Computed values

Formula & Case & Method & Remark & Solution energy (taking up α-cristobalite and giving off rutile TiO2) [eV per Si] & Doping-induced change in the vacuum level difference (dopant-side surface minus opposite surface) [eV] \\
\hline
unsupported (101) thin film of I41/amd anatase TiO$_2$ with a thickness of 6 metal-atom layers & 2×1 cell, bare, doped with 1 Si for Ti per 39 Å² cell, dopants in the outermost cation layer & r2SCAN on r2SCAN+rVV10 geometries & not checked against measurements & 1.075 & 0.19 \\